r2SCAN predicts that an O atom (bonded to 1 In, 2 Ga and 1 Zn; 2.68 Å from the defect) at an O vacancy holding two H (charge 0; as two H on metals; the missing O was bonded to 1 In and 2 Ga; nearest metals In at 1.9 Å, Ga at 2.0 Å, Ga at 2.5 Å, Ga at 3.2 Å and Ga at 3.6 Å) in a-InGaZnO (In:Ga:Zn = 2:3:1) (remark: not checked against measurements; a learned potential made the glass; includes a lasting rearrangement of the glass; with the core hole its sign may differ) has an initial-state O 1s binding-energy shift (relative to its element's mean in the defect-free film) of 0.66 eV and an initial-state O 1s binding-energy shift (relative to the same atom without the defect) of 0.17 eV.

r2SCAN predicts that an O atom (bonded to 1 In, 1 Ga and 1 Zn; 3.82 Å from the defect) at interstitial H (charge +1; as a hydroxyl; nearest metals In at 2.4 Å, In at 2.6 Å, Ga at 3.0 Å, In at 3.1 Å and In at 3.3 Å) in a-InGaZnO (In:Ga:Zn = 3:2:1) (remark: not checked against measurements; a learned potential made the glass; without the cell's charged background, about 0.2 eV higher per unit of positive charge; with the core hole its sign may differ) has an initial-state O 1s binding-energy shift (relative to its element's mean in the defect-free film) of 0.02 eV and an initial-state O 1s binding-energy shift (relative to the same atom without the defect) of 0.02 eV.

r2SCAN predicts that an O atom (bonded to 2 In and 1 Zn; 2.63 Å from the defect) at interstitial H (charge +1; as a hydroxyl; nearest metals In at 2.7 Å, In at 2.7 Å, In at 2.9 Å, Zn at 3.1 Å and In at 3.1 Å) in a-InGaZnO (In:Ga:Zn = 10:1:1) (remark: not checked against measurements; a learned potential made the glass; without the cell's charged background, about 0.2 eV higher per unit of positive charge; with the core hole its sign may differ) has an initial-state O 1s binding-energy shift (relative to its element's mean in the defect-free film) of -0.61 eV and an initial-state O 1s binding-energy shift (relative to the same atom without the defect) of 0.05 eV.

r2SCAN gives an O atom (bonded to 3 In and 1 Zn; 3.87 Å from the defect) at an O vacancy with one H 2.0 Å away (charge -1; as H on metal; the missing O was bonded to 1 In and 3 Zn; the metals nearest to the vacant site are In at 1.6 Å, Zn at 1.9 Å, Zn at 2.1 Å, Zn at 2.6 Å and Zn at 3.3 Å) in non-crystalline In-Zn oxide of metal composition In:Zn = 1:1 (remark: not checked against measurements; a learned potential made the glass; it may ionize in a larger cell; metals trap two of the electrons, and in HSE06 such forms are almost never as stable as charge +1; without the cell's charged background, about 0.2 eV higher per unit of positive charge; with the core hole its sign may differ) an initial-state O 1s binding-energy shift (relative to its element's mean in the defect-free film) of 0.50 eV and an initial-state O 1s binding-energy shift (relative to the same atom without the defect) of 0.07 eV.

r2SCAN gives an O atom (bonded to 3 In and 1 Zn; 3.69 Å from the defect) at an O vacancy (charge 0; the missing O was bonded to 4 In; nearest metals In at 1.8 Å, In at 1.9 Å, In at 1.9 Å, In at 3.6 Å and In at 3.7 Å) in a-InGaZnO (In:Ga:Zn = 5:1:3) (remark: not checked against measurements; a learned potential made the glass; with the core hole its sign may differ) an initial-state O 1s binding-energy shift (relative to its element's mean in the defect-free film) of 0.00 eV and an initial-state O 1s binding-energy shift (relative to the same atom without the defect) of -0.01 eV.

r2SCAN gives an O atom (bonded to 4 Zn; 2.40 Å from the defect) at interstitial H (charge -1; as H on metal; nearest metals Zn at 1.6 Å, In at 1.9 Å, Zn at 2.4 Å, Zn at 2.5 Å and Ga at 2.9 Å) in a-InGaZnO (In:Ga:Zn = 2:1:3) (remark: not checked against measurements; a learned potential made the glass; usually not the lowest form at this charge; without the cell's charged background, about 0.2 eV higher per unit of positive charge; with the core hole its sign may differ) an initial-state O 1s binding-energy shift (relative to its element's mean in the defect-free film) of -0.18 eV and an initial-state O 1s binding-energy shift (relative to the same atom without the defect) of -0.25 eV.

r2SCAN predicts that an O atom (bonded to 3 In; 3.75 Å from the defect) at an O vacancy (charge +2; the missing O was bonded to 3 In; nearest metals In at 2.2 Å, In at 2.4 Å, In at 2.6 Å, In at 3.0 Å and In at 3.4 Å) in amorphous In2O3 (remark: not checked against measurements; a learned potential made the glass; without the cell's charged background, about 0.2 eV higher per unit of positive charge; with the core hole its sign may differ) has an initial-state O 1s binding-energy shift (relative to its element's mean in the defect-free film) of -0.21 eV and an initial-state O 1s binding-energy shift (relative to the same atom without the defect) of -0.07 eV.

r2SCAN gives an O atom (bonded to 3 Ga; 2.77 Å from the defect) (the higher in shift of 2 such) at an O vacancy holding one H (charge +1; as H on metal; the missing O was bonded to 2 Ga and 1 Zn; nearest metals Ga at 2.0 Å, Ga at 2.0 Å, Zn at 2.6 Å, Ga at 3.1 Å and Ga at 3.3 Å) in non-crystalline Ga-Zn oxide of metal composition Ga:Zn = 5:1 (remark: not checked against measurements; a learned potential made the glass; without the cell's charged background, about 0.2 eV higher per unit of positive charge; with the core hole its sign may differ) an initial-state O 1s binding-energy shift (relative to its element's mean in the defect-free film) of 0.79 eV and an initial-state O 1s binding-energy shift (relative to the same atom without the defect) of 0.39 eV.